First-principles data

Na5Cu3HAs4O16 [P-1]; r2SCAN+U; formation energy per atom: -1.58 eV/atom
Ag2BiSbTe4 [I-4m2]; r2SCAN+rVV10; unscreened Drude plasma energy: 2.06 eV; smallest principal Drude plasma energy ħω_p: 1.33 eV; lowest plasmon energy ħω_pl: 15.10 eV; LSPR quality factor −ε′/ε″ (λ = 633 nm): 0.00; solar absorptance αs (opaque): 32 %; daylight transmittance of a 10 nm film: 14 %
HfNi6Si4 [P-6m2]; DFT-r2SCAN; avg. Bader vol. (Hf): 13.2 Å^3; avg. Bader vol. (Ni): 11.9 Å^3; avg. Bader vol. (Si): 11.7 Å^3
C4H9ClO2S [P2_1/c]; r2SCAN + SOC; valence-band spin splitting: 0.00 meV; valence-band spin-splitting strength αv: 0.00 eV Å; conduction band spin-splitting energy: 0.00 meV; CB spin-splitting coefficient α: 0.00 eV Å
CaMn2Ga9 [P6/mmm]; DFT-r2SCAN; real part ε1 of the complex permittivity for 633 nm light: 5.2; imaginary relative permittivity (2nk) at 633 nm: 33
C18H6Br2Cl6N [P-1]; r2SCAN+rVV10; Br 4p orbital occupancy per atom: 5.0; mean energy of the filled bromine 4p states measured from the valence band edge: -2.88 eV; Cl 3p orbital occupancy per atom: 5.0; mean energy of the filled chlorine 3p states measured from the valence band edge: -3.77 eV
Ba4Pd3Si [Pmm2]; DFT-r2SCAN; closest Pd–Si contact distance: 2.49 Å; NN Pd–Pd separation: 2.79 Å; closest Ba–Pd contact distance: 3.13 Å; closest Ba–Si contact distance: 3.20 Å
Ca3Ni6Sn5 [Immm]; DFT-r2SCAN; unscreened Drude plasma energy: 3.63 eV; smallest principal Drude plasma energy ħω_p: 2.91 eV; lowest plasmon energy ħω_pl: 13.65 eV; LSPR quality factor −ε′/ε″ (λ = 633 nm): 0.22; solar absorptance αs (opaque): 41 %; daylight transmittance of a 10 nm film: 35 %